Calculations on C2In12NP3 [P1] ((001)-plane biaxial strain: +2.4%) with HSE03 yield a density of electronic states g(E) within roughly 0.4 eV on either side of the Fermi level of 0.233 states/eV per atom.
Calculations on Se3SnTh [P2_1/m] with MS1 yield an electron effective mass m* of 1.16 m0.